Computed values

Task: estimate the HSE06 result for O_i near the SiO2/4H-SiC interface, polar (0001) and (000-1) faces (depth 0.6 Å in the amorphous SiO2 from interface 2 with the C-face (000-1) 4H-SiC, bonds to 2 Si when charged 0, to 2 Si when charged -2) (remark: one site in one model; shallow levels aren't counted; includes a wider rearrangement of the stack; its rebonding leaves an atom further out short of a bond; the defect moves or rebonds away from this site).
Answer: favoured charge state with the Fermi energy at the 4H-SiC VBM 0.00 e and defect charge state with the Fermi level at the conduction band edge of 4H-SiC -2 e

Task: estimate the HISS result for the C interstitial near the Al2O3/4H-SiC(0001) interface (0.7 Å into the amorphous Al2O3 from interface 1, the Si face, (0001), of 4H-SiC against Al2O3, bonded to 1 C + 3 Si at charge +2, bonded to 4 Si at charge -2) (remark: one site in one model; shallow levels aren't counted; includes a wider rearrangement of the stack; the defect moves or rebonds away from this site; its depth differs with its charge).
Answer: favoured charge state with the Fermi energy at the 4H-SiC VBM 2 e and defect charge state with the Fermi level at the conduction band edge of 4H-SiC -2 e